V deposited on AlAs (001) by r²SCAN with HSE06 band edges (remark: this method failed a lab check: a barrier's change between two contacts on one III–V crystal; this method failed a lab check: a barrier's change between two nitrides or other such compounds on Si or Ge) -> Φ_Bn 0.955 eV, Φ_Bp 1.04 eV
C2/m Al₂O₃ (100) contacted by Fm3̄m Co₂MnGa (100) by r²SCAN+rVV10 with HSE06 band edges (remark: this method failed a lab check: a barrier's change between two metals on one substrate) -> Φ_Bn 2.00 eV, Φ_Bp 4.64 eV
film of P6₃/mmc Ta₄AlC₃ (0001) on Pbam Bi₂Al₄O₉ (100) by r²SCAN+rVV10 (remark: this method failed a lab check: work of separation) -> work of interfacial separation 0.515 J/m2
AgTa₀.₂₅Nb₀.₇₅O₃/PbHfO₃ heterostructure, (001) orientation, at the in-plane lattice constant of NdScO₃ by a dielectric-dependent hybrid+SOC (remark: this method failed a lab check: barrier for electrons) -> band offset CBM(second layer) − CBM(first layer) 0.784 eV
MoSi₂N₄ monolayer on a Cr (110) electrode by r²SCAN+rVV10 with HSE06 band edges (remark: this method failed a lab check: a barrier's change between two contacts, against spectra) -> Φ_Bn 0.0131 eV, Φ_Bp 2.36 eV
Fm-3m NaCl(100) on I4/mmm Sr3Ti2O7(001), fit 2 by r²SCAN+rVV10 with HSE06 band edges -> band offset VBM(film) − VBM(substrate) -2.56 eV, band offset CBM(film) − CBM(substrate) 0.673 eV
L12 yttrium trialuminide by r²SCAN -> exothermicity of the reaction with Mg(s) 0.00 eV per Mg atom, first-stage gravimetric Mg uptake capacity 0.0 %
F4̄3m AlAs (110) contacted by Fm3̄m TaC (100) by r²SCAN+rVV10 with HSE06 band edges (remark: this method failed a lab check: a barrier's change between two metals on one substrate) -> Φ_Bn 1.05 eV, Φ_Bp 0.935 eV
film of Fm3̄m Al (100) on Im3̄m Na (100) by r²SCAN+rVV10 -> work of interfacial separation 0.964 J/m2, minimum distance across the interface d_min 3.02 angstrom, contact potential across the interface 1.69 eV
Fm3̄m BaSe (100) on an I4/mmm Sr₄P₂O (001) substrate by r²SCAN+rVV10 with HSE06 band edges -> band offset VBM(film) − VBM(substrate) -0.785 eV, band offset CBM(film) − CBM(substrate) -0.0233 eV
film of Fm3̄m NbN (100) on Ia3̄ AgSbF₆ (100), fit 2 by r²SCAN+rVV10 -> minimum distance across the interface d_min 1.97 angstrom, interface dipole -1.81 eV
film of P6₂22 NbGe₂ (0001) on P6₃/mmc MoS₂ (0001) by r²SCAN+rVV10 -> minimum distance across the interface d_min 2.71 angstrom, interface dipole -0.468 eV
film of P2₁/c La₂SiO₅ (010) on Fdd2 PtF₄ (100), fit 3 by r²SCAN+rVV10 -> work of interfacial separation 1.45 J/m2, minimum distance across the interface d_min 1.96 angstrom, interface dipole -4.36 eV
Pnma ZrGe(001) on P-31m InSiTe3(0001) by r²SCAN+rVV10 -> minimum distance across the interface d_min 2.67 angstrom, interface dipole -0.680 eV
SbSiTe₃ (No. 148), (0001) facet by r²SCAN -> surface energy σ 0.04 J/m2
P63mc PbI2(0001) [4H polytype] on P63/mmc GaS(0001) by r²SCAN+rVV10 with HSE06 band edges -> band offset VBM(film) − VBM(substrate) -0.447 eV, band offset CBM(film) − CBM(substrate) -0.526 eV
film of Im3̄m Mo (100) on I4̄2d CuGaSe₂ (110), fit 3 by r²SCAN+rVV10 (remark: this method failed a lab check: work of separation) -> work of interfacial separation 2.74 J/m2
Ia3̄d Y₃Al₅O₁₂ (100) contacted by Pm3̄m ErMg (100) by r²SCAN+rVV10 with HSE06 band edges (remark: this method failed a lab check: a barrier's change between two metals on one substrate; 4f levels left out) -> Φ_Bn 1.07 eV, Φ_Bp 5.17 eV
MgAl₂S₄/ZrNI bilayer by r²SCAN+rVV10 with HSE06 band edges -> band offset CBM(top layer) − CBM(bottom layer) 1.28 eV
GaAsP (56.25% P)/GaAs heterostructure, (001) orientation, at the in-plane lattice constant of GaAs by HSE06+SOC -> band offset CBM(second layer) − CBM(first layer) -0.255 eV, band offset VBM(first layer) − VBM(second layer) -0.152 eV, calculated band gap of the first layer 1.71 eV, calculated band gap of the second layer 1.30 eV
P4̄m2 AlInP₂ (112) [zincblende (110)] on a P4̄3m Cu₃NbSe₄ (110) substrate by r²SCAN+rVV10 with HSE06 band edges -> band offset VBM(film) − VBM(substrate) 0.0121 eV, band offset CBM(film) − CBM(substrate) 0.0505 eV
film of C2/m TaSb₂ (201̄) on Fm3̄m KCl (100) by r²SCAN+rVV10 -> minimum distance across the interface d_min 3.59 angstrom, interface dipole 0.446 eV
β-AlIn₀.₂₅Ga₀.₇₅O₃/β-(Al₀.₃₇₅Ga₀.₆₂₅)₂O₃ heterostructure, (2̄01) orientation, at the in-plane lattice constant of β-Ga₂O₃ by a dielectric-dependent hybrid+SOC -> band offset CBM(second layer) − CBM(first layer) -0.0738 eV, calculated band gap of the first layer 5.75 eV, calculated band gap of the second layer 5.73 eV
hafnium tin carbide MAX phase (No. 194) by r²SCAN+rVV10 -> bulk modulus 152 GPa; vs observed: bulk modulus = 169 GPa (MAX phase)
P4̄3m Cu₃VS₄ (110) on an I4̄2d CuGaSe₂ (110) substrate by r²SCAN+rVV10 with HSE06 band edges -> band offset VBM(film) − VBM(substrate) 0.00697 eV, band offset CBM(film) − CBM(substrate) 0.645 eV
Fm3̄m BaS (100) on an I4₁/a CaWO₄ (001) substrate by r²SCAN+rVV10 with HSE06 band edges -> band offset VBM(film) − VBM(substrate) 3.11 eV, band offset CBM(film) − CBM(substrate) 0.595 eV
Pb(111) on ZrO2(101) (tetragonal zirconia structure) by r²SCAN+rVV10 (remark: this method failed a lab check: a work of adhesion's change between two substrates) -> work of separation (WoS) 0.430 J/m2, min(W_sep, 2γ_metal) 0.430 J/m2, contact angle 94.4 deg
a-Tm₀.₇Si₀.₃O₁.₆₅/GaN interface by dielectric-dependent PBE0 (remark: a learned potential made the glass; 4f levels left out) -> calculated gate dielectric bandgap 6.50 eV
P21/c MoO2(10-1) on Pca21 HfO2(210) by r²SCAN+rVV10 (remark: this method failed a lab check: work of separation) -> work of interfacial separation 2.21 J/m2
F4̄3m VFeSb (110) on a Fd3̄m Ge (100) substrate, fit 3 by r²SCAN+rVV10 with HSE06 band edges -> band offset VBM(film) − VBM(substrate) -0.765 eV, band offset CBM(film) − CBM(substrate) 0.00905 eV
P-6m2 WC(11-20) on Pmn21 Ag3PS4(010) by r²SCAN+rVV10 (remark: this method failed a lab check: work of separation) -> work of interfacial separation 2.26 J/m2
InGaP (56.25% In)/AlGaAs (18.75% Al) heterostructure, (001) orientation, at the in-plane lattice constant of GaAs by HSE06+SOC -> band offset CBM(second layer) − CBM(first layer) 0.0256 eV, band offset VBM(first layer) − VBM(second layer) -0.327 eV, calculated band gap of the first layer 1.84 eV, calculated band gap of the second layer 1.53 eV